Computed values

Task: estimate the vdW-DF3-opt1 result for AlAgSe2 (space group No. 84).
Answer: ΔE_f -0.5 eV/atom

Q: What does LAK give for PdPtTa2 (space group No. 65) (+1.5% biaxial strain in the (001) plane)?
A: The calculated band-gap energy is 0.0 eV.

Task: estimate the DFT (r2SCAN) result for Zn2Zr3Hf (space group No. 99) (remark: without LO-TO splitting).
Answer: top zone-centre optical mode 198 cm^-1

Task: estimate the DFT (r2SCAN) result for KGdO2 (space group No. 166).
Answer: V/N 20 Å³/atom